Calculated properties

We ran r2SCAN+rVV10 on a top Cu atom (originally bonded to 4 Cl) carrying 2 SMe2 on CuCl₂ (001) (1.67 nm² cell) (remark: a lower magnetic state may exist; a state may be metastable) and found that its Bader partial charge on the copper atom is 0.87 e, its total Bader charge on the ligands is 0.52 e, its outward shift of the Cu atom is 2.44 angstrom, its shortest bond length between the Cu atom and the surface is 2.30 angstrom and its number of bonds still linking the Cu atom to the surface is 3.